Computed values

Formula	Space group	System	Theory	Result
SrPtPH	P213	-	r2SCAN+rVV10	density 7.71 g/cm³; energy above competing phases 105 meV/atom; cohesive energy 4.35 eV/atom; states at Fermi level 0.34 per eV per atom
N2TiW	P4/mmm	-	r2SCAN	bulk modulus 342 GPa
Na4Bi3	Pmmm	-	vdW-DF3-opt2	energy of formation -0.33 eV per atom
TlSn2Br5	Pna21	(211) surface	r2SCAN+rVV10	surface energy 0.23 J/m²
As3Ca3Y2	P6_3/mcm	-	r2SCAN	volume 25.4 Å³ per atom
(13-1)-oriented Se3Te3 surface	Cm	-	r2SCAN+rVV10	surface energy 0.07 J/m²
γ-gallium selenide	-	-	DD-r2SCANH with spin-orbit coupling	excess of the least direct gap over the band gap by DD-r2SCANH 0.00 eV
ordered Cd0.375Zn0.625Br2	C2	-	r2SCAN+rVV10	density 4.47 g/cm³; energy above competing phases 36 meV/atom; cohesive energy 2.49 eV/atom
Hg2Si3O8	P21/c	-	r2SCAN	energy of formation -2.16 eV per atom
ClS3Y3	Pm-3m	-	r2SCAN	bulk modulus 83 GPa
SbAs	P63mc	-	r2SCAN with the gap of HSE06, with independent particles	film's extinction coefficient k at 365 nm 1.48; film's refractive index n at 365 nm 3.85
BaCu6O4	I4_122	temperature: 300	Boltzmann equation in r2SCAN+U	mean lattice thermal conductivity in r2SCAN+U at 300 K 1.13 W/(m K); lattice thermal conductivity in its worst direction at 300 K by the Boltzmann equation in r2SCAN+U 0.95 W/(m K); ratio of the best direction's lattice thermal conductivity to the worst's at 300 K by the Boltzmann equation in r2SCAN+U 1.56; mean width of the phonons, as a share of their frequency, at 300 K by the Boltzmann equation in r2SCAN+U 3.08 %; share of the lattice thermal conductivity that is tunnelling between modes at 300 K by the Boltzmann equation in r2SCAN+U 23.82 %